Calculated properties

Tb<sub>3</sub>Co<sub>2</sub>Ge<sub>4</sub> in C2/m was studied in r²SCAN, where its electric field gradient V<sub>zz</sub> at Co equals 4.78 ×10²¹ V/m², its Co-site field-gradient asymmetry parameter equals 0.86, its unsigned quadrupole coupling constant (QCC) of Co equals 48.6 MHz and its highest Co NQR frequency equals 9.58 MHz.
YPd<sub>8</sub> in I4/mmm was studied in r²SCAN, where its formation energy from the elements equals -0.40 eV atom⁻¹.
Within r2SCAN+U, Rb<sub>2</sub>KVF<sub>6</sub> in C2/m is found to have a formation energy from the elements of -3.17 eV atom⁻¹.
Within r²SCAN, La3Fe7Ga2 in R-3m is found to have a log-log slope of magnetic moment versus volume of 0.69 and an inverse volume compressibility of 81.4 GPa.
InCrTe<sub>2</sub> in R3m was studied in r2SCAN with spin–orbit coupling, where its MAE density equals 0.81 MJ/m³ and its magnetocrystalline anisotropy (MCA) equals 0.55 meV per magnetic atom.
Within r²SCAN, VCr14Mn in Cmmm is found to have a Bader volume averaged over V sites of 11.5 Å3, a Bader volume averaged over Cr sites of 13.1 Å3 and a Bader volume averaged over Mn sites of 14.0 Å3.
Y2RhSb in P21/m was studied in r²SCAN, where its L* (CIELAB colour) equals 74, its a* value equals 2, its color parameter b* equals 0.00 and its CIELAB chroma equals 2.
Within r²SCAN, Heusler Co<sub>2</sub>ZrSn in Fm-3m is found to have a L* (CIELAB colour) of 76, an a* value of 4, a color parameter b* of -2 and a CIELAB chroma of 5.